Calculated properties

an O vacancy with added H near the interface of amorphous ZrO2 on amorphous SiO2 (0.3 Å into the amorphous ZrO2 from interface 1) was studied in HSE06 (remark: one site in one model; includes a wider rearrangement of the stack; its depth differs with its charge; not checked against measurements), where its binding energy (positive if bound) relative to interstitial H 4.0 Å into the amorphous SiO2 (Fermi level at the CBM of amorphous ZrO2) equals 0.79 eV.